First-principles data

formula & system & functional & remark & result \\
\hline
homogeneous gas reaction in which HfH(CH$_{3}$O)$_{3}$ and BH$_{3}$ swap ligands to yield HfH$_{2}$(CH$_{3}$O)$_{2}$ and BH$_{2}$OCH$_{3}$ & - & PBE0-D3(BJ)//ωB97X-D3(BJ) & not checked against measurements & reaction enthalpy at 298 K 25.5 kJ/mol \\
the gas-phase ligand exchange TiHF3 + BH3 → TiH2F2 + BH2F & - & ωB97M-V//ωB97X-D3(BJ) & not checked against measurements & reaction enthalpy at 298 K 63.0 kJ/mol; Gibbs energy of reaction at 100 °C and 1 bar 56.5 kJ/mol; Gibbs energy of reaction at 200 °C and 1 bar 54.9 kJ/mol; Gibbs energy of reaction at 300 °C and 1 bar 53.2 kJ/mol; Gibbs energy of reaction at 400 °C and 1 bar 51.6 kJ/mol \\
gas-phase ligand exchange PtH(CH$_{3}$)(cod) + BH$_{3}$ → PtH$_{2}$(cod) + BH$_{2}$CH$_{3}$ & cod: 1,5-cyclooctadiene & ωB97M-V//ωB97X-D3(BJ) & not checked against measurements & reaction enthalpy at 298 K -58.1 kJ/mol; Gibbs energy of reaction at 100 °C and 1 bar -65.4 kJ/mol; Gibbs energy of reaction at 200 °C and 1 bar -67.5 kJ/mol; Gibbs energy of reaction at 300 °C and 1 bar -69.6 kJ/mol; Gibbs energy of reaction at 400 °C and 1 bar -71.7 kJ/mol \\
reaction of SiH$_{2}$I$_{2}$ with SiHCl$_{3}$ to form SiH$_{2}$ISiCl$_{3}$ and HI in the gas phase & - & PW6B95-D3(BJ)//ωB97X-D3(BJ) & not checked against measurements & reaction enthalpy at 298 K 71.7 kJ/mol \\
insertion MoO$_{2}$Cl$_{2}$(g) + GeH$_{2}$(g) → MoO$_{2}$(GeH$_{2}$Cl)Cl(g) & - & PBE0-D3(BJ)//ωB97X-D3(BJ) & the same calculation in ωB97M-V missed its lab check on transition metals' reaction enthalpies & reaction enthalpy at 298 K -144.3 kJ/mol \\
gas-phase reaction Hf(CH3O)(MeCp)2(CH3) + SiH3OSiOSiH3 → Hf(Si(CH3)(OSiH3)2)(CH3O)(MeCp)2 & second reactant: a molecular model of a twofold Si, which is a silylene; surface modeled: silica & PW6B95-D3(BJ)//ωB97X-D3(BJ) & not checked against measurements & reaction enthalpy at 298 K -185.4 kJ/mol \\
gas-phase protolysis Sc(Me-amd)Cp2 + N2H4 → Sc(NH2NH)Cp2 + HMe-amd & HMe-amd: N,N'-dimethylacetamidine, Me-amd: N,N'-dimethylacetamidinate & PW6B95-D3(BJ)//ωB97X-D3(BJ) & the same calculation in ωB97M-V missed its lab check on transition metals' reaction enthalpies & reaction enthalpy at 298 K 64.6 kJ/mol \\
Ir(EtCp)(CO)2 + NH$_{2}$ → Ir(cyclo[C(CH$_{2}$CH$_{2}$)CHCHCHCH])(CO)$_{2}$ + NH$_{3}$ (gas-phase abstraction) & - & ωB97M-V//ωB97X-D3(BJ) & this method missed its lab check on transition metals' reaction enthalpies & reaction enthalpy at 298 K -23.4 kJ/mol; Gibbs energy of reaction at 100 °C and 1 bar -25.8 kJ/mol; Gibbs energy of reaction at 200 °C and 1 bar -26.7 kJ/mol; Gibbs energy of reaction at 300 °C and 1 bar -27.7 kJ/mol; Gibbs energy of reaction at 400 °C and 1 bar -28.8 kJ/mol \\
oxidative addition reaction Rh(Me-amd)(CO)$_{2}$(g) + HI(g) → RhH(Me-amd)I(CO)$_{2}$(g) & Me-amd: N,N'-dimethylacetamidinate & PBE0-D3(BJ)//ωB97X-D3(BJ) & the same calculation in ωB97M-V missed its lab check on transition metals' reaction enthalpies; the path may end in a higher isomer of the product & reaction enthalpy at 298 K -60.6 kJ/mol \\
the gas-phase insertion SiH(CH3)3 + GeH2 → CH3Si(CH3)2GeH3 & - & PW6B95-D3(BJ)//ωB97X-D3(BJ) & - & reaction enthalpy at 298 K -170.1 kJ/mol \\
gas-phase silylation Ir(Me-amd)(CO)2 + Si2H6 → Ir(SiH3)(CO)2 + SiH3N(C(CH3)(NCH3))(CH3) & Me-amd: N,N'-dimethylacetamidinate & PBE0-D3(BJ)//ωB97X-D3(BJ) & not checked against measurements & reaction enthalpy at 298 K 72.1 kJ/mol \\
homogeneous gas reaction in which NiCl$_{2}$ and GeH$_{4}$ swap ligands to yield NiHCl and GeH$_{3}$Cl & - & r²SCAN-D4//ωB97X-D3(BJ) & not checked against measurements & reaction enthalpy at 298 K 93.7 kJ/mol \\
gas-phase oxidative-addition pathway from Rh(CH$_{2}$CHCH$_{2}$)(CO)$_{2}$ + HF to RhH(CH$_{2}$CHCH$_{2}$)F(CO)$_{2}$ & - & CCSD(T)//ωB97X-D3(BJ) & the same calculation in ωB97M-V missed its lab check on transition metals' reaction enthalpies; the path may end in a higher isomer of the product & reaction enthalpy at 298 K 51.6 kJ/mol \\
reaction of Ti(CH$_{3}$)Cl$_{3}$ with Si$_{2}$Cl$_{6}$ to form Ti(SiCl$_{3}$)(CH$_{3}$)Cl$_{2}$ and SiCl$_{4}$ in the gas phase & - & CCSD(T)//ωB97X-D3(BJ) & not checked against measurements & reaction enthalpy at 298 K 89.4 kJ/mol \\
gas-phase reaction HfCp2Cl2 + cyclo[CH2SiH2CH2SiH2] → Hf(CH2SiH2CH2SiH2(cyclo[CHCHCHCHCH]))CpCl2 & second reactant: a molecular model of a carbosilane ring of two Si; surface modeled: a low-k organosilicate & PBE0-D3(BJ)//ωB97X-D3(BJ) & not checked against measurements & reaction enthalpy at 298 K 39.8 kJ/mol \\
gas-phase reaction Hf(CH3)2Cp2 + SiH3OSiOSiH3 → Hf(Si(CH3)(OSiH3)2)(CH3)Cp2 & second reactant: a molecular model of a twofold Si, which is a silylene; surface modeled: silica & ωB97M-V//ωB97X-D3(BJ) & not checked against measurements & reaction enthalpy at 298 K -158.9 kJ/mol; Gibbs energy of reaction at 100 °C and 1 bar -89.3 kJ/mol; Gibbs energy of reaction at 200 °C and 1 bar -69.3 kJ/mol; Gibbs energy of reaction at 300 °C and 1 bar -49.1 kJ/mol; Gibbs energy of reaction at 400 °C and 1 bar -29.0 kJ/mol \\
homogeneous gas reaction in which Si(CH$_{2}$CH$_{3}$)(CH$_{3}$)$_{3}$ and Zn(C$_{2}$H$_{5}$)$_{2}$ swap ligands to yield Si(CH$_{2}$CH$_{3}$)$_{2}$(CH$_{3}$)$_{2}$ and Zn(C$_{2}$H$_{5}$)(CH$_{3}$) & - & PBE0-D3(BJ)//ωB97X-D3(BJ) & not checked against measurements & reaction enthalpy at 298 K -9.5 kJ/mol \\
gas-phase oxidative-addition pathway from Co(CH$_{2}$CHCH$_{2}$)(CO)$_{2}$ + NH$_{3}$ to CoH(CH$_{2}$CHCH$_{2}$)(NH$_{2}$)(CO)$_{2}$ & - & PBE0-D3(BJ)//ωB97X-D3(BJ) & the same calculation in ωB97M-V missed its lab check on transition metals' reaction enthalpies; a species has a lower, rearranged form; the path may end in a higher isomer of the product & reaction enthalpy at 298 K 104.8 kJ/mol \\
the gas-phase protolysis SiH3N(CH3)2 + CH3SH → SiH3SCH3 + HN(CH3)2 & - & PBE0-D3(BJ)//ωB97X-D3(BJ) & - & reaction enthalpy at 298 K -9.9 kJ/mol \\
the gas-phase protolysis Sn(CH3)4 + CH3C(O)OH → Sn(CH3C(O)O)(CH3)3 + CH4 & - & ωB97M-V//ωB97X-D3(BJ) & - & reaction enthalpy at 298 K -92.7 kJ/mol; Gibbs energy of reaction at 100 °C and 1 bar -85.4 kJ/mol; Gibbs energy of reaction at 200 °C and 1 bar -82.8 kJ/mol; Gibbs energy of reaction at 300 °C and 1 bar -80.0 kJ/mol; Gibbs energy of reaction at 400 °C and 1 bar -77.1 kJ/mol \\
the gas-phase protolysis WOClI3 + HI → WOI4 + HCl & - & ωB97M-V//ωB97X-D3(BJ) & this method missed its lab check on transition metals' reaction enthalpies & reaction enthalpy at 298 K 10.3 kJ/mol; Gibbs energy of reaction at 100 °C and 1 bar 16.2 kJ/mol; Gibbs energy of reaction at 200 °C and 1 bar 18.1 kJ/mol; Gibbs energy of reaction at 300 °C and 1 bar 20.0 kJ/mol; Gibbs energy of reaction at 400 °C and 1 bar 22.1 kJ/mol \\
W(CH$_{3}$)$_{5}$F + HF → W(CH$_{3}$)$_{4}$F$_{2}$ + CH$_{4}$ (gas-phase protonolysis) & - & ωB97M-V//ωB97X-D3(BJ) & this method missed its lab check on transition metals' reaction enthalpies & reaction enthalpy at 298 K -156.5 kJ/mol; Gibbs energy of reaction at 100 °C and 1 bar -153.6 kJ/mol; Gibbs energy of reaction at 200 °C and 1 bar -152.5 kJ/mol; Gibbs energy of reaction at 300 °C and 1 bar -151.1 kJ/mol; Gibbs energy of reaction at 400 °C and 1 bar -149.6 kJ/mol \\
gas-phase oxidative-addition pathway from RuH$_{2}$(PF$_{3}$)$_{3}$ + CH$_{3}$CH$_{2}$I to RuH$_{2}$(C$_{2}$H$_{5}$)I(PF$_{3}$)$_{3}$ & - & PBE0-D3(BJ)//ωB97X-D3(BJ) & the same calculation in ωB97M-V missed its lab check on transition metals' reaction enthalpies; a species has a lower, rearranged form & reaction enthalpy at 298 K -54.3 kJ/mol \\
Al(CH$_{3}$)$_{2}$Cl + H$_{2}$O$_{2}$ → Al(CH$_{3}$)(OOH)Cl + CH$_{4}$ (gas-phase protonolysis) & - & r²SCAN-D4//ωB97X-D3(BJ) & - & reaction enthalpy at 298 K -158.3 kJ/mol \\
protonolysis channel of the gas-phase IrCl3 + HN(CH3)2 reaction leading to Ir(N(CH3)2)Cl2 + HCl & - & ωB97M-V//ωB97X-D3(BJ) & this method missed its lab check on transition metals' reaction enthalpies; strong spin-orbit coupling is left out & reaction enthalpy at 298 K -64.6 kJ/mol; Gibbs energy of reaction at 100 °C and 1 bar -50.1 kJ/mol; Gibbs energy of reaction at 200 °C and 1 bar -46.1 kJ/mol; Gibbs energy of reaction at 300 °C and 1 bar -42.3 kJ/mol; Gibbs energy of reaction at 400 °C and 1 bar -38.6 kJ/mol \\
Sc(OH)Cl$_{2}$ + H$_{2}$O → Sc(OH)$_{2}$Cl + HCl (gas-phase protonolysis) & - & CCSD(T)//ωB97X-D3(BJ) & the same calculation in ωB97M-V missed its lab check on transition metals' reaction enthalpies & reaction enthalpy at 298 K 33.8 kJ/mol \\
Cu(Me-amd)(g) + NH$_{2}$(g) → Cu(CH$_{3}$NC(CH$_{3}$)NCH$_{2}$)(g) + NH$_{3}$(g) & Me-amd: N,N'-dimethylacetamidinate & ωB97M-V//ωB97X-D3(BJ) & this method missed its lab check on transition metals' reaction enthalpies & reaction enthalpy at 298 K -112.0 kJ/mol; Gibbs energy of reaction at 100 °C and 1 bar -107.8 kJ/mol; Gibbs energy of reaction at 200 °C and 1 bar -107.1 kJ/mol; Gibbs energy of reaction at 300 °C and 1 bar -106.3 kJ/mol; Gibbs energy of reaction at 400 °C and 1 bar -105.7 kJ/mol \\
gas-phase abstraction from GeH$_{4}$ by atomic oxygen to form GeH$_{3}$ and OH & - & ωB97M-V//ωB97X-D3(BJ) & - & reaction enthalpy at 298 K -75.1 kJ/mol; Gibbs energy of reaction at 100 °C and 1 bar -88.2 kJ/mol; Gibbs energy of reaction at 200 °C and 1 bar -91.8 kJ/mol; Gibbs energy of reaction at 300 °C and 1 bar -95.4 kJ/mol; Gibbs energy of reaction at 400 °C and 1 bar -98.9 kJ/mol \\
the gas-phase protolysis BBr2NH2 + NH3 → BBr(NH2)2 + HBr & - & ωB97M-V//ωB97X-D3(BJ) & - & reaction enthalpy at 298 K -29.3 kJ/mol; Gibbs energy of reaction at 100 °C and 1 bar -27.8 kJ/mol; Gibbs energy of reaction at 200 °C and 1 bar -27.7 kJ/mol; Gibbs energy of reaction at 300 °C and 1 bar -27.7 kJ/mol; Gibbs energy of reaction at 400 °C and 1 bar -27.9 kJ/mol \\
the gas-phase protolysis HfHF3 + H2 → HfH2F2 + HF & - & PW6B95-D3(BJ)//ωB97X-D3(BJ) & the same calculation in ωB97M-V missed its lab check on transition metals' reaction enthalpies & reaction enthalpy at 298 K 221.0 kJ/mol \\
gas-phase protolysis Hf(N(CH3)2)3Cp + CH3OH → Hf(N(CH3)2)3(CH3O) + CpH & - & ωB97M-V//ωB97X-D3(BJ) & this method missed its lab check on transition metals' reaction enthalpies & reaction enthalpy at 298 K 12.7 kJ/mol; Gibbs energy of reaction at 100 °C and 1 bar 0.1 kJ/mol; Gibbs energy of reaction at 200 °C and 1 bar -1.9 kJ/mol; Gibbs energy of reaction at 300 °C and 1 bar -3.7 kJ/mol; Gibbs energy of reaction at 400 °C and 1 bar -5.2 kJ/mol \\
homogeneous gas reaction in which SiH$_{3}$N(CH$_{3}$)$_{2}$ and SiF$_{4}$ swap ligands to yield SiH$_{2}$FN(CH$_{3}$)$_{2}$ and SiHF$_{3}$ & - & CCSD(T)//ωB97X-D3(BJ) & not checked against measurements & reaction enthalpy at 298 K -11.6 kJ/mol \\